Simulation summary

Formula; Symmetry; System; Functional; Remark; Result
Ti2STe3; Pm; sheet, 1 layer; rMS-RPBEl; doubtful: it includes the strain energy of another functional's geometry; ΔH_f -0.90 eV/atom
FeCo₈(100) surface; No. 139; 7.4 Å thick; r2SCAN; -; net spin moment 1.94 μB/atom
Mg₃NbCo₈; No. 156; neutral magnesium vacancy (next to 12 Co, 1 Mg and 3 Nb), 36-atom supercell; PBEsol+DMFT; -; "largest persistent d-electron local moment in the paramagnet 0.578 Bohr magnetons; max. d-shell μ_inst 1.794 Bohr magnetons"
IrCo2NiGa4; R-3m; -; MACE-MPA-0 (machine-learned potential); -; ΔH_f -0.33 eV/atom
Sc₃HfAl₈; No. 8; neutral antisite hafnium on the aluminum sublattice (site 2 of 4), supercell size: 36 atoms, reference: pure elements; SevenNet-0 (machine-learned potential); -; formation enthalpy 0.85 eV
Y3Fe2Ge7; P2/m; -; PBEsol; -; density of states N(E) averaged over approximately E_F ± 0.4 eV 0.569 states/eV per atom
Mg₃Al₂Se₆; No. 146; neutral selenium vacancy (site 1 of 4), supercell size: 33 atoms, reference: pure elements; WC; doubtful: it includes the strain energy of another functional's geometry; formation enthalpy 3.53 eV
Rb₃K₂CuSb₂; No. 166; substitutional calcium on the rubidium site (next to 3 Cu, 4 K, 4 Rb and 3 Sb), substituted fraction x = 1/12; PBEsol; -; energy of substitution 0.46 eV
Y2Sc5InN8; R3m; -; r2SCAN; -; "theoretical widest DOS gap near the Fermi level E_F 0.617 eV; theoretical gap between the highest occupied and lowest unoccupied levels 0.617 eV"
ruthenium dinitride; No. 58; substitutional copper on the ruthenium site, substituted fraction x = 1/8; HSE12; -; density of states N(E) averaged over approximately E_F ± 0.4 eV 0.153 states/eV per atom
ScAg₂Zn(001) surface; No. 63; 6.9 Å thick; LDA; doubtful: it includes the strain energy of another functional's geometry; surface formation energy 1.64 J m⁻²
BaCuMnSe₃; No. 63; -; PBEsol; -; bulk modulus B_0 56 GPa
Ti5GeSb2; I4/mcm; (101) surface, 4.6 Å film; HSE06; doubtful: it includes the strain energy of another functional's geometry; surface formation energy 1.45 J m⁻²
Si2CGe; Cm; -; r2SCAN; -; "unit cell dimension a 5.993 angstrom; b-axis lattice constant 3.460 angstrom; lattice constant c 23.55 angstrom"
TiCo2Cu; P4/mmm; neutral Co-on-Ti antisite, 32-atom cell, from the pure elements; r2SCAN; doubtful; formation enthalpy 1.27 eV
Ta₆W₅Al; No. 12; substitutional zirconium on the tungsten site (site 3 of 3), substituted fraction x = 1/10; r2SCAN; -; "unit cell dimension a 7.938 angstrom; b-axis lattice constant 13.79 angstrom; lattice constant c 4.576 angstrom; mean distance between the dopant and its 14 nearest neighbours 3.034 angstrom; per-atom volume change ΔV/V_0 1.615 %"